aqueous conversion of [Hg(C10H12N2O8)(H2O)]²⁻ (distorted capped trigonal prismatic, singlet, ligand bound by 2 amine N and 4 carboxyl O) to [Hg(C10H12N2O8)]²⁻ (octahedral, singlet, ligand bound by 2 amine N and 4 carboxyl O), balanced by liquid water; ligand, in any protonation state: ethylenediaminetetraacetate / PBE0-D3(BJ)/SMD//B3LYP-D4 with no outer waters (remark: not checked against measurements) / standard Gibbs energy change at 25 °C: -3.3 kJ/mol
the reaction Hf(HCl)(NH2)Cl2* → Hf(NH2)Cl2* + HCl* on Hf/N-terminated HfN(100) / harmonic transition-state theory on rev-vdW-DF2 (remark: this method missed its lab check on barriers; freeing the products takes more than this barrier; a reactant or product has no intact minimum; further bonds break past the saddle) / log10 of the forward rate constant in s⁻¹ (200 °C): 9.9 / log10 of the forward rate constant in s⁻¹ (300 °C): 10.3 / log10 of the forward rate constant in s⁻¹ (400 °C): 10.6
amorphous In-Ga oxide (In:Ga = 1:2), 24 In atoms, defect-free, quenched sample 3 / r²SCAN (remark: such values missed their lab check, which had only other elements; a learned potential made the glass) / mean size of the quadrupole coupling C_Q of ¹¹⁵In (over all): 225 MHz / mean size of the quadrupole coupling C_Q of ¹¹⁵In (over the 9 bonded to 5 O): 224 MHz / mean size of the quadrupole coupling C_Q of ¹¹⁵In (over the 14 bonded to 6 O): 233 MHz
amorphous Si2N2O with 1.7 NH2, 3.4 OH and 3.4 NH per nm², reaction NH2* + MeOH → OMe* + NH3 (surface group's replacement), 1.18 nm² cell / r2SCAN+rVV10 (remark: a more strongly bound state lies off this path; one patch of a glass that a learned potential made; the gas binds more strongly elsewhere, from where a barrier would be higher) / zero-point correction to the activation barrier (from the adsorbed state): -0.11 eV / zero-point correction to the adsorption energy before reaction: 0.08 eV
AsH3 adsorbed on bare Ni(111), coverage 1.20 per nm², reacted: split into As (on Ni) and 3 × H (on Ni), 3 As-H bonds opened / rev-vdW-DF2 (remark: the same calculation in r2SCAN+rVV10 missed its lab check; other products may be lower) / reactive adsorption energy from the gas (negative if exothermic): -3.60 eV
amorphous-state ZrF$_4$, reaction Zr* + 4 F* + SiI4(g) → Zr vacancy + ZrF3I(g) + SiFI3(g) at a top Zr atom (originally bonded to 6 F), 1.39 nm² cell / RPBE//r2SCAN+rVV10 (remark: r2SCAN+rVV10 missed its lab check on which materials etch; one site of one small amorphous model) / overall reaction energy per atom removed: 1.21 eV
vacancy-compensated, anion-doped Pca2₁ Hf$_{0.5}$Zr$_{0.5}$O$_2$ with N on 3.12% of anion sites and 1.56% of O sites empty, clamped to the polar phase's (001) plane at 0% biaxial strain, in its own lowest orientation, one quasi-random Hf16Zr16O61N2 cell / GGA-PBEsol (remark: not checked against measurements) / shortest edge of the pseudocubic cell: 5.036 Å / middle edge of the pseudocubic cell: 5.074 Å / longest edge of the pseudocubic cell: 5.239 Å
amorphous In-Ga-Zn oxide (In:Ga:Zn = 2:3:1), O atom (bonded to 1 In and 2 Ga; 2.90 Å from the defect) at an O vacancy (charge 0; the missing O was bonded to 2 Ga and 1 Zn; nearest metals Ga at 1.5 Å, Zn at 1.8 Å, In at 2.5 Å, Ga at 3.0 Å and Zn at 3.2 Å) / LAK on r2SCAN geometries (remark: such values missed their lab check; a learned potential made the glass) / quadrupole coupling C_Q of ¹⁷O: 5.44 MHz
monoclinic HfO2(010) between Mo(110) electrodes with 5.6 more O per nm², Hf atom (bonded to 7 O at 1.97 to 2.34 Å; bonded to the added O; 2.8 Å into the monoclinic HfO2(010) from the electrode's outer plane) at interstitial O (3.8 Å into the monoclinic HfO2(010) from the electrode's outer plane) in a stack / r²SCAN (remark: one small model of the interface; includes a wider rearrangement of the stack; atoms move off their sites) / Bader charge of Hf (ground state): 2.69 e / gain of electrons on the atom with a core hole (in the bands within about 1 eV of the Fermi level): 0.39
4H-SiC in P63mc, B on Si's site next to Be on Si's site, in its lowest form at each charge / HSE (remark: not checked against measurements) / lowest principal value of the elastic dipole (positive if it expands the crystal) (charge 0): -15.2 eV / middle principal value of the elastic dipole (positive if it expands the crystal) (charge 0): -7.8 eV / highest principal value of the elastic dipole (positive if it expands the crystal) (charge 0): -2.4 eV
reaction Co(tmeda)Cl2* → CoCl2* + tmeda* on Si-terminated CoSi2(111) precovered with 2.7 N(CH3)2 per nm², 1.49 nm² cell, tmeda: tetramethylethylenediamine / r2SCAN+rVV10//rev-vdW-DF2 (remark: the same calculation in rev-vdW-DF2 missed its lab check on clean surfaces' barriers; DFT didn't follow the whole path; further bonds break past the saddle) / energy of the transition state relative to the gas-phase reactant: -0.21 eV
Ni$_2$Si in Pnma, sodium substitutional on silicon / optB86b-vdW on r2SCAN geometries (remark: not checked against measurements) / solution energy (against bulk Na and bulk Si): 2.89 eV